PET-OMAD-S (machine-learned potential) predicts that ordered Mg$_{3}$Si$_{0.5}$Ge$_{1.5}$ [Amm2] has a polycrystalline shear modulus in the Voigt-Reuss-Hill approximation of 23.59 GPa, a Hill-averaged Young's modulus of 61.81 GPa, a highest Γ-point phonon frequency of the simulation cell of 308.4 cm⁻¹, an alloy formation enthalpy from the P4/mbm parent compounds Mg$_{3}$Si$_{2}$ and Mg$_{3}$Ge$_{2}$ of 1.820 meV atom⁻¹, a ν (Hill average) of 0.310 and a polycrystalline longitudinal sound velocity of 5.079 km/s.